Calculated properties

formula & symmetry & case & theory & remark & result & measured \\
\hline
Li3ReH6 & Fm-3m & - & SCAN+rVV10 & - & formation energy -0.1 eV/atom & - \\
C3 Hf1 Ta2 V1 & No. 160 & (0001) biaxial strain, ε∥ = +2%, ε⊥ = 0 & DFT-r2SCAN & - & theoretical band gap 0.0 eV & - \\
Co4 Ga2 Mn1 V1 & No. 166 & ε_biax = +3% in the (0001) plane & DFT-r2SCAN & - & lattice constant a 4.158 Å; lattice constant c 39.27 Å; density 8.151 g/cm³; mean distance to the nearest neighbour 2.414 Å; shortest distance from V to its first shell of neighbours 2.352 Å; longest distance from V to its first shell of neighbours 2.552 Å & - \\
Cr1 Cs1 Se2 & No. 166 & - & DFT-r2SCAN & without LO-TO splitting & highest zone-center phonon frequency 260 cm-1 & - \\
Sc2 Se3 & No. 62 & - & rev-vdW-DF2 & doubtful: the gap is so narrow that the bands may be inverted & hole mass (harmonic mean over directions) 0.579 m_e & - \\
USb2 & P4/nmm & - & HSEsol & - & theoretical band gap 0.0 eV & band gap = 0 eV (a metal, no gap) \\
Br2 Cl4 Cs1 Ir1 Rb1 & No. 119 & - & DFT-r2SCAN & - & volume 30 Å³/atom & - \\
MnFe2Si & Fm-3m & +1% biaxial strain in the (001) plane & DFT-HSE06 & - & density of states within about 0.2 eV of the Fermi level 0.386 states/eV per atom; spin polarisation near the Fermi level -19.46 %; largest spin moment on one atom 3.010 μB & - \\
Ag2 Hf1 O6 Se1 & No. 225 & - & r2SCANh & - & theoretical band gap 2.9 eV & - \\
RbCuF6 & R-3 & - & PBEsol+D3(BJ) & doubtful & hole mass (harmonic mean over directions) 8.359 m_e & - \\
Co4 Ni1 Ru1 & No. 156 & - & DFT (LDA) & - & net magnetic moment 1.0 μB/atom & - \\
Se2 Sn1 Zn1 & - & atomically thin sheet, isotropic in-plane strain of +2.4% & DFT-PBEsol & - & theoretical smallest direct gap 1.350 eV & - \\
S6 Sn1 Ta2 & No. 1 & Cm site ordering & rVV10 & - & volume 24 Å³/atom & - \\
Hf2 Mo1 N6 Nb3 & No. 38 & ε_biax = -3% in the (001) plane & DFT-r2SCAN & - & longest distance from Hf to its first shell of neighbours 2.283 Å; strain normal to the (001) plane 2.062 % & - \\
BaSr3Au4Sn4 & C2/m & - & vdW-DF2 & - & volume 32 Å³/atom & - \\
Al4 Au2 Pd1 Pt1 Sr2 & No. 38 & - & DFT-PBEsol & - & volume 20 Å³/atom & - \\
Ni2Ag2In5Bi & P3m1 & at 0.5 GPa & PET-OMat-S (machine-learned potential) & - & volume 22 Å³/atom & - \\
C₆H₄FNO & No. 4 & - & r2SCAN+D3(BJ) & doubtful & hole mass (harmonic mean over directions) 2.576 m_e & - \\
Hg3Zn2S5 & I-4m2 & -0.5% uniaxial strain along [001] & PET-OMat-S (machine-learned potential) & - & energy relative to the unstrained cell 0.065 meV/atom; uniaxial stress, positive in tension -0.172 GPa & - \\
Fe3 Mn3 Ni4 Pd2 & No. 10 & - & DFT-PBEsol & - & volume 12 Å³/atom & - \\
Ag1 O8 P2 Rh1 & No. 12 & - & DFT-r2SCAN & - & formation energy -1.6 eV/atom & - \\
Y2Cu4As5 & I4/mmm & - & DFT-HSE06 & - & theoretical band gap 0.0 eV & - \\
Co7 Ir1 Ti8 & No. 139 & - & DFT-HSE06 & - & density of states within about 0.4 eV of the Fermi level 0.394 states/eV per atom; spin polarisation near the Fermi level 59.64 %; largest spin moment on one atom 1.782 μB & - \\
Hg2 Mg1 Te4 Zn1 & No. 156 & - & TPSS & doubtful: it includes the strain energy of another functional's geometry & formation energy -0.4 eV/atom & - \\
Cu3 Sb1 Se4 & No. 121 & - & OFR2 & - & density of states within about 0.2 eV of the Fermi level 0.323 states/eV per atom & - \\
C12H4P2Se2 & P-1 & at 2 GPa & PET-MAD-S 1.6+D3(BJ) (machine-learned potential) & - & volume 12 Å³/atom & - \\
Fe1 Ni1 Pt2 & No. 123 & ε_biax = -1.5% in the (001) plane & EAM (force field) & - & volume 13 Å³/atom & - \\
Bi1 O9 Sc1 Sn2 Sr2 & No. 65 & - & DFT-r2SCAN & - & volume 13 Å³/atom & - \\
O4 Ru1 & No. 15 & ε_biax = -3% in the (100) plane & rev-vdW-DF2 & - & energy relative to the unstrained cell 3.637 meV/atom; mean in-plane stress, positive in tension -1.011 GPa & - \\
InGaBi2 & I-42d & +1.2% biaxial strain in the (001) plane & DFT-PBEsol & - & density of states within about 0.2 eV of the Fermi level 0.087 states/eV per atom; energy relative to the unstrained cell 1.345 meV/atom; mean in-plane stress, positive in tension 0.576 GPa & - \\
Mo1 Pt1 Rh2 & No. 25 & - & TPSS & - & theoretical band gap 0.0 eV & - \\
N2 Nb1 Ta3 Zr2 & No. 99 & ε_biax = -0.8% in the (001) plane & PET-OMat-S (machine-learned potential) & - & volume 15 Å³/atom & - \\